Computed values

When H interstitial in amorphous In-Zn-O (In:Zn = 1:1) (N = 162 atoms, sample 7, E_F − E_CBM = 0, with respect to ½H₂) is calculated with r²SCAN (remark: a learned potential made the glass; not checked against measurements; the trap may ionise in a larger cell; includes a lasting rearrangement of the glass), the minimum formation energy across sites in the -1 charge state (O–H configuration with two electrons trapped nearby) is 0.64 eV.

When an O vacancy in amorphous In-Ga-Zn oxide (In:Ga:Zn = 5:1:3) (168-atom sample no. 6, Fermi level at the conduction band minimum, against ½O2) is calculated with HSE06 (remark: a learned potential made the glass; not checked against measurements), the site-minimum formation energy, charge +2 is 1.27 eV and the site-minimum formation energy, charge 0 is 2.51 eV.

We ran r²SCAN on hydrogen interstitial defect in amorphous In-Ga-Zn oxide of metal composition In:Ga:Zn = 1:2:1 (N = 171 atoms, sample 8, E_F − E_CBM = 0, with respect to ½H₂) (remark: a learned potential made the glass; not checked against measurements; includes a lasting rearrangement of the glass) and found that its minimum formation energy across sites in the -1 charge state (O–H configuration with two electrons trapped nearby) is -0.52 eV.

We ran HISS on H interstitial in amorphous In-Ga-O (In:Ga = 2:1) (N = 180 atoms, sample 2, E_F − E_CBM = 0, with respect to ½H₂) (remark: a learned potential made the glass; not checked against measurements; includes a lasting rearrangement of the glass) and found that its minimum formation energy across sites in the -1 charge state (O–H configuration with two electrons trapped nearby) is 0.34 eV.

We ran HISS on O vacancy in amorphous In–Ga–Zn–O with a cation ratio In:Ga:Zn of 4:1:1 (N = 174 atoms, sample 4, E_F − E_CBM = 0, with respect to ½O₂) (remark: a learned potential made the glass; not checked against measurements; corrected for the glass's own relaxation) and found that its site-minimum formation energy, charge +2 is 1.70 eV.

We ran DD-PBE0 on O-site vacancy in the amorphous phase of InGaZnO₄ (N = 168 atoms, sample 5, E_F − E_CBM = 0, with respect to ½O₂) (remark: a learned potential made the glass; not checked against measurements; corrected for the glass's own relaxation) and found that its site-minimum formation energy, charge +2 is 3.22 eV.

We ran HSE06 on interstitial H in amorphous In-Ga-Zn oxide (In:Ga:Zn = 2:1:1) (171-atom sample no. 6, Fermi level at the conduction band minimum, against ½H2) (remark: a learned potential made the glass; not checked against measurements) and found that its site-minimum formation energy, charge +1 is -1.16 eV, its minimum formation energy across sites in the -1 charge state, excluding non-hydride configurations at -1 is 1.09 eV and its minimum formation energy across sites in the -1 charge state (O–H configuration with two electrons trapped nearby) is 0.83 eV.

When V_O in a-In-Zn-O (In:Zn = 2:1) (N = 168 atoms, sample 1, E_F − E_CBM = 0, with respect to ½O₂) is calculated with DD-PBE0 (remark: a learned potential made the glass; not checked against measurements), the site-minimum formation energy, charge +2 is 1.91 eV and the site-minimum formation energy, charge 0 is 2.08 eV.